Computed values

NbSe2IBr in P-1 by r²SCAN+rVV10 -> nearest neighbours (Se–Se) 2.29 Å, nearest neighbours (Nb–Se) 2.61 Å, nearest neighbours (Nb–Br) 2.77 Å, nearest neighbours (Nb–I) 2.99 Å
TlAg3HfS4 in P-43m by r²SCAN+rVV10 -> nearest neighbours (Hf–S) 2.39 Å, nearest neighbours (Ag–S) 2.61 Å, nearest neighbours (Tl–S) 2.99 Å